DFT results

1. Li2MgSe4Sn in I-4: PBEsol+SOC E_form -0.92 eV/atom